YRh3Cu2 (space group P6/mmm) was studied in r²SCAN, where its formation enthalpy equals -0.32 eV/atom.

Within r²SCAN, orthorhombic copper gold germanide Cu3AuGe (space group Cmcm) is found to have a formation enthalpy of 0.06 eV/atom.